DFT results

BEEF-vdW predicts that La3Zn2Ga (space group Cmmm) has a density of states within about 0.2 eV of the Fermi energy of 1.171 states/eV per atom.
DFT (PBEsol) predicts that NiTe2 (space group Pnnm) has a density of states within about 0.2 eV of the Fermi energy of 0.574 states/eV per atom.
DFT-LDA gives orthorhombic P2W a density of states within about 0.2 eV of the Fermi energy of 0.181 states/eV per atom.
DFT (r2SCAN) predicts that Nb2Pd (space group Fmmm) (-1% biaxial strain in the (100) plane) has a density of states within about 0.2 eV of the Fermi energy of 0.667 states/eV per atom, a mean Fermi speed of 5.253 10⁵ m/s, a strain energy per atom of 1.706 meV atom⁻¹ and an average in-plane normal stress (+ tensile, − compressive) of -1.604 GPa.
r2SCAN+SOC predicts that BCo2In2La (space group P4/mmm) has a density of states within about 0.2 eV of the Fermi energy of 0.390 states/eV per atom, a maximum local spin moment of 1.076 μB and a magnitude of the largest atomic orbital magnetic moment of 0.039 μB.
DFT (PBEsol) gives ZnLi3 (space group Pm-3m) (on the lattice of ZnAg3) a density of states within about 0.2 eV of the Fermi energy of 0.400 states/eV per atom and a mean Fermi speed of 7.727 10⁵ m/s.
MS2 predicts that BaGeSb (space group P-6m2) (remark: doubtful) has a density of states within about 0.2 eV of the Fermi energy of 0.486 states/eV per atom and a mean Fermi speed of 6.328 10⁵ m/s.
DFT (r2SCAN) predicts that Cu6ScY (space group P4/mmm) (at the lattice parameters of YScZn6) has a density of states within about 0.2 eV of the Fermi energy of 0.609 states/eV per atom.
LDA (VWN) gives TiNbTa4 (space group F-43m) a density of states within about 0.2 eV of the Fermi energy of 1.637 states/eV per atom.
DFT-LDA gives ordered Mg0.5Zn0.5IrGa (space group P-3m1) a density of states within about 0.2 eV of the Fermi energy of 0.353 states/eV per atom.
SCAN predicts that Si2Te (space group Cmcm) has a density of states within about 0.2 eV of the Fermi energy of 0.078 states/eV per atom.
DFT-LDA predicts that CGe3Sn2 (space group P3m1) (biaxially strained by -1.2% in the (10-10) plane) has a density of states within about 0.2 eV of the Fermi energy of 0.120 states/eV per atom.
DFT (r2SCAN) predicts that B2 CoAl (space group Pm-3m) (+3% shear strain between [001] and [110]) has a density of states within about 0.2 eV of the Fermi energy of 0.398 states/eV per atom, a mean Fermi speed of 3.123 10⁵ m/s, a strain energy per atom of 5.070 meV atom⁻¹ and a shear stress of 4.872 GPa.
DFT (PBEsol) gives AlIn3N3Sb (space group R3m) a density of states within about 0.2 eV of the Fermi energy of 0.151 states/eV per atom.
hybrid DFT (HSE06) predicts that Cr2Ta3 (space group R-3m) has a density of states within about 0.2 eV of the Fermi energy of 0.460 states/eV per atom, a G_VRH of 95.89 GPa, a Hill-averaged Young's modulus of 251.8 GPa, a stiffness matrix element C11 of 339.3 GPa, a stiffness matrix element C12 of 170.5 GPa and a stiffness matrix element C13 of 178.7 GPa.
DFT (PBEsol) gives Ru2Si (space group P-62m) (at the lattice parameters of Co2Si) a density of states within about 0.2 eV of the Fermi energy of 0.560 states/eV per atom.
WC gives Au2KP2 (space group I4/mmm) a density of states within about 0.2 eV of the Fermi energy of 0.242 states/eV per atom.
DFT-LDA predicts that GaIn2NSb2 (space group P3m1) (biaxially strained by +3% in the (11-20) plane) has a density of states within about 0.2 eV of the Fermi energy of 0.252 states/eV per atom, a strain energy per atom of 13.62 meV atom⁻¹ and an average in-plane normal stress (+ tensile, − compressive) of 2.671 GPa.
SCAN predicts that BaCu2Al3 (space group P6/mmm) has a density of states within about 0.2 eV of the Fermi energy of 0.360 states/eV per atom.
DFT-LDA gives VTi3C2N2 (space group P4/mmm) a density of states within about 0.2 eV of the Fermi energy of 0.429 states/eV per atom.
DFT (r2SCAN) gives CoPtSi2 (space group Pmn21) a density of states within about 0.2 eV of the Fermi energy of 0.166 states/eV per atom.
DFT (r2SCAN) predicts that AsZn (space group P-1) (at the lattice parameters of ZnP) has a density of states within about 0.2 eV of the Fermi energy of 0.051 states/eV per atom.
DFT-LDA gives Al2IrV (space group P4/mmm) a density of states within about 0.2 eV of the Fermi energy of 0.784 states/eV per atom and a mean Fermi speed of 3.535 10⁵ m/s.
DFT (PBEsol) gives AlMn3V2 (space group Cmmm) (uniaxially strained by +0.8% along [100]) (remark: doubtful) a density of states within about 0.2 eV of the Fermi energy of 0.620 states/eV per atom, a degree of spin polarisation around EF of -73.01 %, a maximum local spin moment of 1.014 μB, a strain energy per atom of 0.752 meV atom⁻¹ and a uniaxial stress σ (positive in tension) of 2.489 GPa.
HISS gives Ge6NbTa2 (space group C222) a density of states within about 0.2 eV of the Fermi energy of 0.312 states/eV per atom.
HSE06+D3(BJ) predicts that HfSe2SnTe2 (space group C2/m) (biaxially strained by -1% in the (100) plane) has a density of states within about 0.2 eV of the Fermi energy of 0.292 states/eV per atom, a strain energy per atom of 1.116 meV atom⁻¹ and an average in-plane normal stress (+ tensile, − compressive) of -0.628 GPa.
DFT-LDA predicts that WRh2Al (space group I4/mmm) has a density of states within about 0.2 eV of the Fermi energy of 0.889 states/eV per atom and a mean Fermi speed of 2.904 10⁵ m/s.
SCAN gives CoFeSi2 (space group P4/mmm) a density of states within about 0.2 eV of the Fermi energy of 0.362 states/eV per atom, a mean Fermi speed of 3.848 10⁵ m/s, a degree of spin polarisation around EF of 69.12 % and a maximum local spin moment of 0.650 μB.
DFT (r2SCAN) gives Rh2Ti (space group Cmmm) (+1% biaxial strain parallel to (001), zero out-of-plane strain) a density of states within about 0.2 eV of the Fermi energy of 0.663 states/eV per atom, a strain energy per atom of 4.535 meV atom⁻¹ and an average in-plane normal stress (+ tensile, − compressive) of 4.892 GPa.
r2SCAN+rVV10 gives Se3TaTeW (space group P3m1) (sheared by +3% between the [0001] and [1-100] axes) a density of states within about 0.2 eV of the Fermi energy of 0.493 states/eV per atom.
DFT (PBEsol) gives Li2PtIn (space group F-43m) a density of states within about 0.2 eV of the Fermi energy of 0.353 states/eV per atom, a mean Fermi speed of 8.811 10⁵ m/s, a directionally averaged bare plasma frequency of 7.094 eV and a (ρλ)_avg over directions of 9.325 10⁻¹⁶ Ω m².
GAM predicts that Au4In3Zn (space group P4/mmm) (at the lattice parameters of Mg3Au4Zn) has a density of states within about 0.2 eV of the Fermi energy of 0.334 states/eV per atom.